[HSE06 defect energies in mass action] aluminum-doped 4H-SiC with a doping concentration of 10^17.5 cm⁻³, annealed at 1200 °C after growth at 1200 °C, an anion share of 1 and a hydrogen pressure of 10^−1 bar (remark: hydrogen from H2 or its compound with the anion, whichever gives it the lower chemical potential): decimal logarithm of the hole number density per cubic centimetre = 16.71, dopant chemical potential relative to saturation = -0.605 eV
[our DFT code (r2SCAN)] GaAs, doped with 10^19.91 cm⁻³ Zn, grown at 900 °C with anion share 0.6: decimal logarithm of the hole number density per cubic centimetre = 19.91, acceptor ionisation energy = 0.0222 eV, log10 of the compensating charge concentration in cm⁻³ = 14.88, dopant chemical potential relative to saturation = -0.478 eV
[our DFT code (r2SCAN)] Li-doped SnO (10^17 cm⁻³) grown at 400 °C with an anion share of 1: decimal logarithm of the hole number density per cubic centimetre = 19.35, acceptor ionisation energy = 0.0606 eV, dopant chemical potential relative to saturation = -0.414 eV
[our DFT code (r2SCAN)] Si, doped with 10^20.4 cm⁻³ B, grown at 1200 °C with 10^−4 bar of hydrogen, annealed at 600 °C: decimal logarithm of the hole number density per cubic centimetre = 20.40, acceptor ionisation energy = 0.0274 eV, dopant chemical potential relative to saturation = 0.135 eV
[VASP (PBEsol with hybrid band edges)] Na-doped SnS (10^20.15 cm⁻³) grown at 490 °C with an anion share of 1: decimal logarithm of the hole number density per cubic centimetre = 20.15, acceptor ionisation energy = 0.00140 eV, log10 of the compensating charge concentration in cm⁻³ = 15.45, dopant chemical potential relative to saturation = -0.0239 eV
[VASP (PBEsol with hybrid band edges)] AlSb with 33% AlAs, doped with 10^18.2 cm⁻³ Zn, grown at 750 °C with anion share 0.5: decimal logarithm of the hole number density per cubic centimetre = 17.99, acceptor ionisation energy = 0.0537 eV, dopant chemical potential relative to saturation = -0.449 eV
[VASP (PBEsol)] ZnTe, doped with 10^18.5 cm⁻³ As, grown at 600 °C with anion share 0.1 and 10^0 bar of hydrogen, annealed at 375 °C: decimal logarithm of the hole number density per cubic centimetre = 18.36, dopant chemical potential relative to saturation = -0.606 eV
[our DFT code (r2SCAN)] Ta-doped WS2 (10^17.1 cm⁻³) grown at 600 °C with an anion share of 0.3: decimal logarithm of the hole number density per cubic centimetre = 16.87, dopant chemical potential relative to saturation = -1.18 eV
[our DFT code (r2SCAN)] Be-doped GaSe (10^16.55 cm⁻³) grown at 900 °C with an anion share of 1: decimal logarithm of the hole number density per cubic centimetre = 16.12, log10 of the compensating charge concentration in cm⁻³ = 14, log₁₀ of the solute saturation concentration in cm⁻³ = 18.32, dopant chemical potential relative to saturation = -0.522 eV
[VASP (PBEsol with hybrid band edges)] Hg-doped (10^16.7 cm⁻³) GaAs alloyed with 20% GaP and grown at 1000 °C with an anion share of 0.4: decimal logarithm of the hole number density per cubic centimetre = 16.65, dopant chemical potential relative to saturation = -0.534 eV
[HSE (33% exact exchange) defect energies with mass action] Li-doped CuI (10^15 cm⁻³) grown at 280 °C with an anion share of 1: decimal logarithm of the hole number density per cubic centimetre = 20.71, log₁₀ of the solute saturation concentration in cm⁻³ = 20.58, dopant chemical potential relative to saturation = -0.613 eV
[VASP (PBEsol with hybrid band edges)] Na-doped SnSe (10^19 cm⁻³) grown at 700 °C with an anion share of 1: decimal logarithm of the hole number density per cubic centimetre = 19.78, log10 of the compensating charge concentration in cm⁻³ = 15.97, dopant chemical potential relative to saturation = -0.457 eV
[VASP (PBEsol with hybrid band edges)] As-doped (10^20.2 cm⁻³) ZnTe alloyed with 3% CdTe and grown at 1000 °C with an anion share of 0.25: decimal logarithm of the hole number density per cubic centimetre = 20.01, log10 of the compensating charge concentration in cm⁻³ = 19.69, dopant chemical potential relative to saturation = 0.312 eV
[VASP (PBEsol)] Ge:B ([B] = 10^20.55 cm⁻³) grown at 900 °C: decimal logarithm of the hole number density per cubic centimetre = 20.55, acceptor ionisation energy = 0.00685 eV
[VASP (PBEsol)] Nb-doped WSe2 (10^20.65 cm⁻³) grown at 1100 °C with an anion share of 0.85: decimal logarithm of the hole number density per cubic centimetre = 20.65, acceptor ionisation energy = 0.0789 eV, log₁₀ of the solute saturation concentration in cm⁻³ = 21.11, dopant chemical potential relative to saturation = -0.317 eV
[our DFT code (r2SCAN)] Nb-doped MoS2 (10^20.7 cm⁻³) grown at 700 °C with an anion share of 0.1: decimal logarithm of the hole number density per cubic centimetre = 20.70, acceptor ionisation energy = 0.0980 eV, log₁₀ of the solute saturation concentration in cm⁻³ = 19.91, dopant chemical potential relative to saturation = 0.400 eV